NiPt$_{2}$CoSi$_{4}$ (Pm) was studied in SevenNet-0 (machine-learned potential), where its shear modulus (Hill average) equals 41.78 GPa, its Young's modulus (Hill average) equals 115.9 GPa, its Poisson's ratio (Hill average) equals 0.387, its longitudinal speed of sound in a polycrystal equals 4.921 km/s, its transverse speed of sound in a polycrystal equals 2.111 km/s and its elastic Debye temperature equals 296.6 K.